Simulation summary

| formula | space group | system | theory | remark | result |
|---|---|---|---|---|---|
| Ca2RhIr3Sn4 | P-4m2 | neutral tin vacancy defect (v_Sn) (site 1 of 3), 30-atom cell | HSE06 hybrid DFT | - | density of states within about 0.4 eV of the Fermi level 0.375 states/eV per atom |
| La2LuScO6 (11-20) surface | P3m1 | 3.7 Å film | HSE06 hybrid DFT | - | calculated band gap 3.8 eV |
| Zr4SnC2Sb | P-6m2 | - | r2SCAN meta-GGA | - | lattice constant a 3.418 Å; lattice constant c 14.28 Å; density 7.234 g/cm³; mean distance to the nearest neighbour 2.509 Å; shortest distance between two atoms 2.325 Å |
| ZrIn3 | I4/mmm | neutral hydrogen interstitial (H_i), 36-atom cell, In-rich | r2SCAN meta-GGA | - | formation energy 0.4 eV |
| LaIr2In2 | I4/mmm | (100) surface, 6.4 Å film | r2SCAN meta-GGA | - | calculated band gap 0.0 eV |
| Hf10In3Sb3 | P-62m | Sn substituting for In, 1 in 6 | DFT-LDA | doubtful: it includes the strain energy of another functional's geometry | substitution energy -0.6 eV |
| Sc2O (11-20) surface | P-3m1 | 8.0 Å film | DFT-LDA | - | work function 2.5 eV |
| ordered Cd0.4Zn0.6Se (11-20) surface | R3m | 8.2 Å film | DFT (PBEsol) | - | calculated smallest direct gap 1.627 eV |
| CdPbO3 | R-3 | - | r2SCAN meta-GGA | doubtful: the gap is so narrow that the bands may be inverted | hole mass (harmonic mean over directions) 1.985 m_e |
| PbGe2Se3 | Cmcm | - | r2SCAN meta-GGA | - | formation energy -0.2 eV/atom |
| TiNiAl2 (1 1 0) surface | P4/mmm | 4.0 Å film | DFT-LDA | - | work function 4.5 eV |
| Sc4ZrNi5 | P4/mmm | (101) surface, 12.2 Å film | HSE12s | - | work function 3.7 eV |
| NaLi3Au4Br8 | R-3m | - | HSE06 hybrid DFT | doubtful: it includes the strain energy of another functional's geometry | energy of mixing from LiAuBr2 and NaAuBr2 in the R-3m structure 5.254 meV/atom |
| BaTiBi3 | P6_3/mmc | strontium incorporated on the barium sublattice (Sr_Ba), 1 in 6 | BLYP | - | density of states within about 0.4 eV of the Fermi level 0.647 states/eV per atom |
| RbMgBO3 | P2_13 | neutral rubidium vacancy defect (v_Rb), 24-atom cell | WC | - | net spin moment of the cell 1 μB; largest spin moment on one atom 0.074 μB |
| Pd5PtB4 | C2 | - | DFT (PBEsol) | - | longitudinal speed of sound in a polycrystal 5.148 km/s; transverse speed of sound in a polycrystal 2.446 km/s; elastic Debye temperature 359.6 K |
| MgBeZn2O4 (1 0 0) surface | I-42m | 8.8 Å film | BEEF-vdW | - | calculated band gap 0.8 eV |
| ordered PbS0.25Se0.5Te0.25 | C2/m | - | PET-MAD-S 1.6 (machine-learned potential) | without LO-TO splitting | highest zone-center phonon 169 cm-1 |
| Ti4Si2CN | P-3m1 | neutral titanium vacancy defect (v_Ti) (next to 3 N), 32-atom cell, from the pure elements | r2SCAN meta-GGA | doubtful | formation energy 3.2 eV |
| CsCl-type TiRu | - | zinc incorporated on the ruthenium sublattice (Zn_Ru), 1 in 16 | r2SCAN meta-GGA | - | lattice constant a 3.070 Å; mean distance from the doped site to its 8 nearest neighbours 2.678 Å; change in volume per atom 0.308 % |
| Ra2SrPtO6 (1 1 0) surface | Fm-3m | 6.1 Å film | DFT (PBEsol) | - | calculated band gap 0.0 eV |
| Mo3VS3Se5 | P3m1 | tellurium incorporated on the selenium sublattice (Te_Se) (site 4 of 5), 1 in 15 | PBEsol+DMFT | - | largest lasting moment of a d shell in the paramagnet 0.558 μB; largest instantaneous moment of a d shell 1.836 μB |
| Mg2ZnN2 | I4/mmm | (100) surface, 7.8 Å film | PET-OMAD-S (machine-learned potential) | - | surface energy 1.7 J/m2 |
| NbPd9Al2 | P4/mmm | neutral palladium vacancy defect (v_Pd) (site 2 of 4), 48-atom cell | r2SCAN meta-GGA | - | density of states within about 0.4 eV of the Fermi level 0.390 states/eV per atom |